Simulation summary

LDA predicts that BRh6Ti2 (Fm-3m) has a density of states within about 0.4 eV of the Fermi energy of 0.548 states/eV per atom. r²SCAN gives Ge_Ga (site 2 of 2) in Al5Ga4Zn (P-1) (1 in 20) a density of states within about 0.4 eV of the Fermi energy of 0.340 states/eV per atom. rMS-RPBEl gives Nb_Ta (site 1 of 3) in C8Si5Ta3 (P3m1) (11.1% Nb) a density of states within about 0.4 eV of the Fermi energy of 0.299 states/eV per atom. r²SCAN predicts that PSr2 (Fd-3m) has a density of states within about 0.4 eV of the Fermi energy of 0.431 states/eV per atom. r²SCAN predicts that AuScZn (P-62m) has a density of states within about 0.4 eV of the Fermi energy of 0.616 states/eV per atom. rMS-RPBEl gives Cu_Ru in CoRuSi3V (R3m) (1 in 4) a density of states within about 0.4 eV of the Fermi energy of 0.563 states/eV per atom. HSE06 gives Ge substituting for Si in SrPdAuSi2 (I-4m2) (1 in 10) a density of states within about 0.4 eV of the Fermi energy of 0.348 states/eV per atom. r²SCAN predicts that neutral H_i in CN3Ta2V2 (P3m1) (32-atom cell) has a density of states within about 0.4 eV of the Fermi energy of 0.577 states/eV per atom. OFR2 gives Sn substituting for In (site 1 of 4) in Mg2In9Ga (P4/mmm) (11.1% Sn) a density of states within about 0.4 eV of the Fermi energy of 0.499 states/eV per atom. rMS-RPBEl predicts that Nb5Te4 (I4/m) has a density of states within about 0.4 eV of the Fermi energy of 0.619 states/eV per atom. r2SCAN+rVV10 predicts that Zr_Ti in Pd2TiZn (I4/mmm) (1 in 8) (remark: doubtful: the average over energy may be far from the value at the Fermi level itself, and can even change the other way) has a density of states within about 0.4 eV of the Fermi energy of 0.689 states/eV per atom. r²SCAN gives P_C (site 2 of 3) in C3Ge7Sn2 (Cm) (1 in 9) a density of states within about 0.4 eV of the Fermi energy of 0.085 states/eV per atom. MS-B86bl gives BaAu3Ge (C2/m) a density of states within about 0.4 eV of the Fermi energy of 0.373 states/eV per atom. PBEsol gives neutral Va_Ga in GaLa3Zn2 (Cmmm) (24-atom cell) a density of states within about 0.4 eV of the Fermi energy of 0.971 states/eV per atom. HSE06 gives neutral Mo_Ta in Mo7Ta (P4/mmm) (32-atom cell) a density of states within about 0.4 eV of the Fermi energy of 0.408 states/eV per atom. PBEsol predicts that a neutral Al vacancy in Ca2Rh3Al (R-3m) (24-atom cell) has a density of states within about 0.4 eV of the Fermi energy of 0.763 states/eV per atom. WC predicts that neutral Va_Rh in CaGe2Rh (C2/m) (32-atom cell) has a density of states within about 0.4 eV of the Fermi energy of 0.476 states/eV per atom. r²SCAN gives Ge_C (site 3 of 5) in C5Si2Ti2W (R3m) (1 in 20) a density of states within about 0.4 eV of the Fermi energy of 0.293 states/eV per atom. HSE06 gives Mg_In (site 3 of 5) in Ca3In12Sn (P4/mmm) (1 in 24) a density of states within about 0.4 eV of the Fermi energy of 0.419 states/eV per atom. r2SCAN-L predicts that Al4B4N7P (Pm) has a density of states within about 0.4 eV of the Fermi energy of 0.103 states/eV per atom. PBEsol predicts that neutral Sn_Zn in NbSnTiZn (Pmmm) (32-atom cell) has a density of states within about 0.4 eV of the Fermi energy of 0.524 states/eV per atom. PBEsol predicts that Sr_La in La2Pt3RhSi4 (C222) (1 in 6) has a density of states within about 0.4 eV of the Fermi energy of 0.508 states/eV per atom. HSE06 predicts that a neutral Ti vacancy (6-fold site) in Ti3AlN2 (P63/mmc) (48-atom cell) has a density of states within about 0.4 eV of the Fermi energy of 0.349 states/eV per atom. HSE06 predicts that IrRh2Co4 (Imm2) has a density of states within about 0.4 eV of the Fermi energy of 0.498 states/eV per atom, an electron spin polarization in an energy window around E_F of -33.63 % and a largest local spin magnetic moment μ_spin of 2.288 μB. r2SCAN+D3(BJ) predicts that S_Te (next to 3 Ti) in Se2Te2TiZr (P3m1) (1 in 8) has a density of states within about 0.4 eV of the Fermi energy of 0.348 states/eV per atom. r²SCAN predicts that neutral N_i in CNTa2 (P-6m2) (32-atom cell) has a density of states within about 0.4 eV of the Fermi energy of 0.298 states/eV per atom. PBEsol gives AlN6NbW4 (P3m1) a density of states within about 0.4 eV of the Fermi energy of 0.599 states/eV per atom, a Hill-averaged shear modulus G_H of 71.55 GPa, an aggregate Young's modulus Y (VRH) of 197.4 GPa, a single-crystal elastic constant C11 of 328.7 GPa, a single-crystal elastic constant C12 of 187.8 GPa and a single-crystal elastic constant C13 of 242.7 GPa. r2SCAN+D3(BJ)-ATM gives AuSr2Zn3 (Fmmm) a density of states within about 0.4 eV of the Fermi energy of 0.588 states/eV per atom. LDA gives GeNb3 (Cmcm) a density of states within about 0.4 eV of the Fermi energy of 0.700 states/eV per atom. PBEsol predicts that Ni_Fe (3-fold site) in B2Fe5Si (I4/mcm) (1 in 20) (remark: doubtful: it relaxed to a cell whose proportions differ from the given one's by over 8%) has a density of states within about 0.4 eV of the Fermi energy of 0.892 states/eV per atom, an electron spin polarization in an energy window around E_F of -37.58 %, a net μ_spin per cell of 28.78 μB and a largest local spin magnetic moment μ_spin of 1.881 μB. PBEsol gives In_Au (next to 10 Ag and 2 Au) in Ag7Au3 (P-1) (1 in 9) a density of states within about 0.4 eV of the Fermi energy of 0.260 states/eV per atom. r2SCAN+SOC predicts that Pb_Ga in AlGaZr4 (P4/mcc) (1 in 4) has a density of states within about 0.4 eV of the Fermi energy of 0.961 states/eV per atom.